Within HSE06 on r2SCAN geometries, an In atom (bonded to 4 O and 1 H; to 5 O without the defect; 1.35 Å from the defect) at an O vacancy holding one H (charge -1; as H on metal; the missing O was bonded to 2 In, 1 Ga and 1 Zn; nearest metals In at 1.3 Å, In at 2.1 Å, Ga at 2.3 Å, Zn at 2.7 Å and Ga at 3.4 Å) in amorphous InGaZnO$_4$ quenched at 3 K/ps (remark: such values missed their lab check, which had only other elements; a learned potential made the glass; metals trap two of the electrons, and in HSE06 such forms are almost never as stable as charge +1) is found to have a ¹¹⁵In quadrupole coupling C_Q (eQV_zz/h) of 274 MHz.